Simulation summary

CdNiTe (space group F-43m, #216) | r²SCAN | shear modulus: 31 GPa | elastic modulus (E): 84 GPa
RbZnBr3 (space group Pm-3m, #221) | r²SCAN | magnetic moment: 0.00 μ_B/atom
Sr2VWO6 (space group I4/m) | r²SCAN+U | ΔEf: -2.85 eV per atom
LaPO4 (space group P6222, #180) | r²SCAN | calculated density: 3.97 g/cm3 | ΔE vs. competing phases: 36 meV per atom | crystal binding energy relative to isolated atoms: 6.38 eV per atom; vs expt.: LaPO4 (monazite, P21/c): density 5.08 g/cm³ (calculated from cell)